Compound  Symmetry  Case  Method  Remark  Isotropic ¹¹⁹Sn hyperfine coupling constant A_iso [MHz]  Axial component b of the tin-119 hyperfine tensor (A∥ = A_iso + 2b) [MHz]
rutile SnO₂  P4₂/mnm, no. 136  Al_Sn-Ta_Sn associate, charge +1, spin 1/2, about Cs symmetry, nucleus: Sn with 6 O at 2.01 to 2.21 Å, 2.21 Å from the atom with the most spin  r2SCAN on HSE06 geometries  the isotropic part lacks core polarization  106  4.59